Computed values

r2SCAN-D4//ωB97X-D3(BJ) run on gaseous RhCp(PMe3), name: (cyclopentadienyl)(trimethylphosphine)rhodium (remark: not checked against measurements; a ground state's spin is unsure) finished: vertical ionization energy = 5.97 eV, adiabatic ionization energy = 5.67 eV, vertical electron affinity = 0.41 eV, EA_ad = 0.78 eV
HSE06-D3(BJ)//r2SCAN+rVV10 run on amorphous Si3N4 with 4.3 NH2 and 4.3 NH per nm², reaction [CHO2]* + Ru(tmm)(CO)3 → [CHO2]Ru(tmm)(CO)2* + CO (Ru(tmm)(CO)3 = tricarbonyl(trimethylenemethane)ruthenium) at a full inhibitor layer of HCOOH (bound by HCOOH + NH2* → CHO2* + NH3; 4.3 per nm²), less one molecule per cell,, 1.16 nm² cell (remark: not checked against measurements; its edge-sharing tetrahedra may be unusually reactive; one patch of a glass that a learned potential made; the slab has a lower form) finished: apparent barrier (transition state vs. separated reactants) = 1.03 eV, energy barrier with respect to the adsorbed state = 1.69 eV, reaction energy before product desorption, relative to the separated reactants = 0.45 eV, energy of the separated products relative to the separated reactants = 0.70 eV
r2SCAN+rVV10//rev-vdW-DF2 run on reaction C2H6* → 2 CH3* on Si-terminated MnP-type RhSi(011) (axes b < a < c) (remark: the same calculation in rev-vdW-DF2 missed its lab check) finished: energy barrier for the surface reaction from the adsorbed initial state = 2.23 eV, energy of the activated complex relative to the reactant in the gas phase = 1.93 eV
DFT-r2SCAN run on amorphous In-Ga-Zn oxide (In:Ga:Zn = 1:2:1), O atom (bonded to 1 In and 2 Ga; 3.90 Å from the defect) at an O vacancy holding one H (charge -1; as H on metal; the missing O was bonded to 1 Ga and 3 Zn; nearest metals Zn at 1.7 Å, Zn at 1.8 Å, Zn at 2.3 Å, Ga at 2.8 Å and In at 3.5 Å) (remark: such values missed their lab check; a learned potential made the glass; metals trap two of the electrons, and in HSE06 such forms are almost never as stable as charge +1) finished: oxygen-17 quadrupolar coupling C_Q = 4.57 MHz, EFG tensor asymmetry = 0.55
DFT-HSE06 run on ordered Ge0.25Si0.75 [P-4m2], cadmium-for-germanium substitution, ordered phase of the alloy (remark: a charge may not be stable; may be too deep; this method missed its lab check) finished: trap level E_t − E_v (-1/-2) = 0.72 eV, trap depth E_c − E_t (-1/-2) = 0.21 eV
rev-vdW-DF2//r2SCAN+rVV10 run on bare (0001) face of alpha-phase Al2O3, reaction AlCl3(PMe3)* + PMe3(g) → AlCl3(PMe3)2* at a top Al atom (originally bonded to 3 O), 1.37 nm² surface cell (remark: not checked against measurements; a state may be metastable) finished: ligand uptake energy (negative = exothermic) = -0.16 eV
DFT-HSE06 run on interstitial O in amorphous In-Ga-Zn oxide (In:Ga:Zn = 3:1:1), mean over 3 sites with 3 In around the defect's anion, Fermi level at the conduction band minimum, against ½O2 (remark: a learned potential made the glass; not checked against measurements, and a related check on crystals missed) finished: defect formation energy, q = -2 = -0.47 eV
DFT-r2SCAN run on indium zinc oxide (amorphous, 1 In per 5 Zn), Zn atom (bonded to 4 O; 3.61 Å from the defect) at an O vacancy holding one H (charge +1; as H on metal; the missing O was bonded to 4 Zn; nearest metals Zn at 2.0 Å, Zn at 2.1 Å, Zn at 2.2 Å, Zn at 2.6 Å and Zn at 3.6 Å) (remark: not checked against measurements; a learned potential made the glass; includes a lasting rearrangement of the glass; without the cell's charged background, about 0.2 eV higher per unit of positive charge; with the core hole its sign may differ) finished: Zn 1s binding energy shift without final-state effects, relative to the Zn average in the defect-free film = 0.21 eV, initial-state Zn 1s core-level shift (CLS) from the same atom's binding energy in the pristine structure = 0.06 eV
DFT-HSE06 run on monoclinic Ga2O3, carbon-for-oxygen substitution neighboring a fluorine-for-oxygen substitution, 0 charge state, spin-1/2, at O sites with 3 and 3 Ga neighbors at average distances of 1.91 and 1.87 Å respectively, near-C1 symmetry (remark: this charge is never the stable one) finished: spin population summed over all C atoms = 0.81 electrons, spin population summed over all F atoms = 0.01 electrons, spin population summed over all Ga atoms = 0.03 electrons, spin population summed over all O atoms = 0.15 electrons
B2GP-PLYP-D3(BJ)//ωB97X-D3(BJ) run on gas-phase dissociation NbCl4(NHMe) → NbCl4 + NHMe (remark: not checked against measurements) finished: dissociation energy at 0 K = 2.81 eV
transition-state theory on HSE06-D3(BJ)//r2SCAN+rVV10 run on amorphous HfO2 with 6.7 OH per nm², reaction [C4H10N]* + HfCp(NMe2)3 → NMe2* + [C4H10N]Hf(C5H5)(NMe2)2 (HfCp(NMe2)3 = (cyclopentadienyl)tris(dimethylamido)hafnium) at a full inhibitor layer of butylamine (bound by BuNH2 + OH* → C4H10N* + H2O; 4.2 per nm²), less one molecule per cell,, 1.19 nm² cell, gas at 10 Pa (remark: not checked against measurements; from a constrained structure, not a true saddle; in the adsorbed product the ligand only bridges to the surface; one patch of a glass that a learned potential made; the constraint may raise the top; with estimated vibrations) finished: log10 of the net turnover frequency in s⁻¹ at 150 °C, neglecting competing reactions = -15.5, log10 of the net turnover frequency in s⁻¹ at 250 °C, neglecting competing reactions = -13.9, log10 of the net turnover frequency in s⁻¹ at 350 °C, neglecting competing reactions = -12.8
harmonic transition-state theory on RPBE//rev-vdW-DF2 run on decomposition of surface-bound CH3OH to surface-bound CH2OH and H on Ir(111) with 3.9 coadsorbed F atoms per nm², surface cell area 1.03 nm² finished: log10(k_f/s⁻¹) at 200 °C = 3.2, log10(k_f/s⁻¹) at 300 °C = 4.9, log10(k_f/s⁻¹) at 400 °C = 6.0, log10 of the reverse rate coefficient in s⁻¹ per surface site at 300 °C, for unit coverages of the reacting species = 6.3
DFT-HSE06 run on wurtzite ZnO with Li on 4.17% of the cation sites and Al on 4.17% of the cation sites, stress-free, one quasi-random Zn44Li2Al2O48 cell (remark: the same calculation in r2SCAN+rVV10 missed its lab check) finished: ion-clamped dielectric constant perpendicular to c = 3.62, ε_∞,∥ = 3.67
RPBE run on single Mo adatom on one pseudomorphic layer of Ru grown on Rh(111) (remark: the same calculation in r2SCAN+rVV10 missed its lab check on metal adatoms; the added element's arrangement is assumed) finished: ΔE_ads from the free atom (negative = exothermic) = -5.197 eV
PBEsol (partly with r2SCAN force constants) + T-matrix and Boltzmann transport run on AlN, carbon-for-aluminum substitution, q = +1, defect density 1×10²⁰ cm⁻³, without phonon-carrier scattering, orientational average (remark: the same calculation in r2SCAN missed its lab check on dopants that give free carriers; the defect's scattering is probably a little low) finished: κ_L reduction at 300 K = 31 %, excess thermal resistivity at 300 K = 1.4 m K/kW
HSE06 on r2SCAN geometries run on amorphous In-Ga-Zn oxide (In:Ga:Zn = 4:2:3), In atom (neighbours O at 2.04, 2.04, 2.06 and 2.07 Å; nearest metal Ga at 3.26 Å; 4.85 Å from the defect) at an O vacancy (charge +1; the missing O was bonded to 1 In, 1 Ga and 1 Zn; nearest metals Ga at 1.9 Å, Zn at 2.4 Å, In at 2.5 Å, Zn at 2.9 Å and In at 3.5 Å) (remark: a learned potential made the glass; it may ionize in a larger cell; this form is never the stable one in HSE06) finished: l = 0 component of the spin population in the atom's PAW augmentation sphere = 0.006 electrons, p spin population ρ_p inside the atom's PAW sphere = 0.002 electrons, d-projected spin population within the atomic PAW sphere = 0.001 electrons